| crystal | symmetry | system | theory | remark | ΔE_sub [eV] |
|---|---|---|---|---|---|
| CdHgS2 | Pmc21 | Sb substituting for S (site 2 of 2), 1 in 16 | r²SCAN+SOC | doubtful: it includes the strain energy of another functional's geometry | 2.2 |
| Y2CuAl3 | P3m1 | Ni substituting for Cu, 1 in 4 | PBEsol | - | -0.1 |
| YAgZrS4 | Imma | Cl(S) defect (next to 1 Ag, 2 Y and 1 Zr), substitution level 1/16 | HSE06 | doubtful: it includes the strain energy of another functional's geometry | -0.1 |
| MgCd4Te5 | R3m | Se(Te) defect (site 5 of 5), substitution level 1/20 | r2SCAN | - | -0.4 |